DFT results

| Compound | Space group | Method | Misfit strain for the best symmetry-preserving match to GaN(0001) [%] | Minimal coincident interface area (MCIA) with GaN(0001) at 2% tolerance [Å²] | Misfit strain for the best simple symmetry-preserving match to GaN(0001) [%] | Strain ε at the optimal simple lattice match with GaN(0001) [%] |
|---|---|---|---|---|---|---|
| rhombohedral Na₃LuF₆ | R3, rhombohedral | r2SCAN | 3.4 | 114 | 3.4 | 3.4 |
| trigonal NaLiSi₄N₆ | P3₁, trigonal | r2SCAN | 2.2 | 219 | 2.2 | 2.2 |